Crystal, Case, Method, Remark, Core-level O 1s binding-energy shift (relative to its element's mean in the defect-free film) [eV]
"a-InGaZnO4 (low density, 5.53 g/cc)", "O atom (neighbours Ga at 1.83 Å (which has 4 O), Ga at 1.92 Å (4 O), In at 2.06 Å (5 O); 1.38 Å from the defect) at an O vacancy (charge +2; the missing O was bonded to 1 In, 2 Ga and 1 Zn; nearest metals Ga at 2.1 Å, Ga at 2.2 Å, In at 2.5 Å, Zn at 2.8 Å and Ga at 3.7 Å)", r2SCAN ΔSCF, "not checked against measurements; a learned potential made the glass; without the cell's charged background, about 0.2 eV higher per unit of positive charge", 0.73